Computed values

| Compound | Symmetry | Functional | Remark | Energy relative to the composition-weighted average of Zn₂P₂O₇ and Cd₂P₂O₇ in their C2/m forms [meV per atom] |
|---|---|---|---|---|
| ZnCdP₂O₇ | C2 | MACE-MPA-0+D3(BJ) (machine-learned potential) | doubtful: the cell and its end members may not have kept one structure | 3.794 |